Relaxed structures from a DFT study of the aqueous cleavage of the Si-H bond of Si-H on the dimer of a nine-atom cage cut from Si(100) and capped with H (a cluster model of silicon) by OH⁻ with N(CH3)4⁺; 3 further explicit waters, its parts already together

They can include metastable forms and fragments. Learned potentials proposed many of the starting structures.

The reactants' complex (4 C, 33 H, 1 N, 4 O and 9 Si atoms, singlet), relaxed in B3LYP-D4 in a continuum of water:
51
pbc="F F F"
Si 0.45 -4.086 3.019
Si -1.739 -3.628 2.287
Si -1.734 -3.562 -0.061
Si -0.382 -1.674 -0.454
Si 1.808 -2.497 -0.205
Si 2.001 -2.552 2.135
Si 1.269 -0.385 2.664
Si -0.727 -0.263 1.421
H -1.106 1.127 1.064
Si -2.298 -1.394 2.754
O -3.808 2.098 0.049
C 1.868 3.383 -2.654
N 2.304 2.023 -2.199
C 1.593 0.976 -3.002
C 3.784 1.879 -2.391
C 1.973 1.85 -0.748
O -1.769 2.63 -1.5
O -4.062 -0.385 -0.701
O -3.534 2.34 2.635
H 0.502 -4.032 4.507
H 0.824 -5.469 2.608
H -2.692 -4.621 2.86
H -3.118 -3.394 -0.581
H -1.152 -4.786 -0.676
H -0.637 -1.012 -1.76
H 2.829 -1.574 -0.775
H 1.979 -3.831 -0.844
H 3.374 -2.866 2.62
H 2.269 0.624 2.22
H 1.026 -0.19 4.119
H -2.174 -1.036 4.192
H -3.701 -1.137 2.325
H -4.579 2.608 -0.236
H 2.12 3.492 -3.715
H 0.785 3.467 -2.507
H 2.396 4.135 -2.055
H 1.931 -0.01 -2.664
H 0.515 1.084 -2.84
H 1.839 1.123 -4.06
H 4.288 2.65 -1.796
H 4.011 2.006 -3.456
H 4.081 0.879 -2.052
H 0.889 1.95 -0.623
H 2.305 0.855 -0.434
H 2.497 2.624 -0.175
H -1.268 1.803 -1.538
H -2.564 2.427 -0.899
H -3.99 0.581 -0.386
H -4.263 -0.895 0.096
H -3.632 2.254 1.624
H -2.581 2.412 2.786

The products' complex (4 C, 33 H, 1 N, 4 O and 9 Si atoms, singlet), relaxed in B3LYP-D4 in a continuum of water:
51
pbc="F F F"
Si 0.284 0.811 -4.962
Si -1.095 1.468 -3.174
Si -2.131 -0.434 -2.266
Si -0.262 -1.587 -1.428
Si 0.661 -2.622 -3.327
Si 1.829 -0.825 -4.285
Si 3.013 -0.104 -2.386
Si 1.317 0.083 -0.738
H 4.062 3.266 0.341
Si 0.262 2.115 -1.368
O 1.802 -0.021 0.799
C -1.613 0.784 1.813
N -2.315 -0.132 2.769
C -1.466 -0.321 3.99
C -3.632 0.468 3.16
C -2.547 -1.458 2.109
O 1.417 -2.243 2.195
O 4.427 -0.177 1.242
O 1.675 2.116 2.369
H 1.013 2.001 -5.487
H -0.55 0.279 -6.077
H -2.053 2.517 -3.629
H -2.904 -1.223 -3.265
H -3.07 -0.028 -1.183
H -0.613 -2.565 -0.36
H 1.624 -3.698 -2.954
H -0.365 -3.225 -4.224
H 2.696 -1.216 -5.435
H 3.761 1.164 -2.619
H 4.019 -1.154 -2.045
H -0.6 2.682 -0.292
H 1.234 3.177 -1.756
H 3.505 2.904 -0.031
H -2.233 0.895 0.917
H -1.469 1.755 2.302
H -0.644 0.344 1.558
H -0.513 -0.766 3.682
H -1.3 0.659 4.452
H -1.995 -0.988 4.682
H -3.444 1.434 3.643
H -4.234 0.604 2.254
H -4.134 -0.216 3.854
H -3.163 -1.3 1.217
H -1.576 -1.88 1.828
H -3.06 -2.116 2.821
H 0.603 -2.64 1.853
H 1.535 -1.408 1.655
H 4.699 -1.046 0.914
H 3.445 -0.135 1.06
H 2.383 2.688 2.04
H 1.711 1.313 1.772

An intermediate (4 C, 33 H, 1 N, 4 O and 9 Si atoms, singlet), relaxed in B3LYP-D4 in a continuum of water:
51
pbc="F F F"
Si 3.576 3.743 0.401
Si 1.335 4.428 0.576
Si 0.324 3.01 2.146
Si 0.282 0.945 1.011
Si 2.487 0.18 1.279
Si 3.657 1.497 -0.269
Si 2.129 1.272 -2.038
Si -0.295 1.638 -1.193
H -0.671 0.774 -2.355
Si 0.098 3.951 -1.375
O -3.457 1.889 1.641
C -1.341 -4.218 -1.157
N -0.131 -3.562 -0.563
C -0.447 -3.101 0.828
C 1.001 -4.544 -0.518
C 0.263 -2.385 -1.404
O -3.172 -0.803 -0.679
O -2.065 1.763 -0.661
O -3.661 -0.795 2.127
H 4.26 3.976 1.707
H 4.285 4.59 -0.603
H 1.27 5.869 0.966
H 1.075 2.956 3.435
H -1.051 3.493 2.468
H -0.71 0.04 1.658
H 2.921 0.312 2.7
H 2.632 -1.261 0.919
H 5.081 1.062 -0.415
H 2.635 2.09 -3.198
H 2.329 -0.142 -2.522
H -1.123 4.819 -1.349
H 0.86 4.349 -2.593
H -2.898 1.892 0.816
H -2.156 -3.487 -1.181
H -1.613 -5.076 -0.532
H -1.093 -4.549 -2.173
H -1.269 -2.379 0.777
H -0.736 -3.973 1.426
H 0.448 -2.629 1.249
H 1.218 -4.87 -1.542
H 1.875 -4.046 -0.082
H 0.697 -5.397 0.099
H 0.481 -2.739 -2.418
H -0.568 -1.673 -1.417
H 1.153 -1.925 -0.962
H -2.77 0.097 -0.703
H -3.375 -0.936 0.27
H -2.966 2.43 2.279
H -2.618 2.213 -1.32
H -3.611 0.192 2.057
H -4.576 -0.981 2.385

An intermediate (4 C, 33 H, 1 N, 4 O and 9 Si atoms, singlet), relaxed in B3LYP-D4 in a continuum of water:
51
pbc="F F F"
Si -5.319 -1.177 -0.576
Si -4.602 -0.014 -2.49
Si -2.764 -1.13 -3.434
Si -1.176 -0.909 -1.713
Si -1.767 -2.557 -0.143
Si -3.558 -1.5 0.95
Si -2.563 0.571 1.448
Si -1.686 1.169 -0.658
H 3.626 2.734 -0.815
Si -3.546 1.988 -1.859
O -0.409 2.226 -0.548
C 2.642 -1.813 -0.127
N 2.788 -1.086 1.175
C 1.666 -0.104 1.33
C 4.098 -0.357 1.194
C 2.746 -2.072 2.304
O 3.241 3.239 1.563
O 0.472 3.289 1.883
O 1.74 1.802 -1.977
H -5.875 -2.5 -0.979
H -6.414 -0.414 0.087
H -5.741 0.179 -3.432
H -3.034 -2.553 -3.779
H -2.331 -0.425 -4.673
H 0.231 -1.004 -2.187
H -0.667 -2.818 0.826
H -2.137 -3.847 -0.786
H -4.048 -2.231 2.152
H -3.53 1.575 1.972
H -1.491 0.38 2.464
H -4.413 2.885 -1.046
H -3.127 2.73 -3.082
H 0.416 2.055 -1.106
H 1.684 -2.345 -0.123
H 2.666 -1.079 -0.94
H 3.473 -2.522 -0.225
H 1.8 0.434 2.274
H 1.692 0.594 0.487
H 0.721 -0.658 1.34
H 4.905 -1.09 1.081
H 4.109 0.361 0.367
H 4.189 0.167 2.153
H 1.783 -2.595 2.271
H 2.851 -1.524 3.248
H 3.572 -2.781 2.178
H 3.617 2.488 2.047
H 3.409 3.016 0.583
H 1.453 3.267 1.787
H 0.14 2.918 1.038
H 1.911 0.848 -2.032
H 2.559 2.188 -1.475
